Computed values

Task: estimate the DFT-PBEsol result for InCoMn2N (P4/mmm) (+2% equibiaxial strain in (001), other strain components zero).
Answer: magnetic moment per atom 0.75 μ_B/atom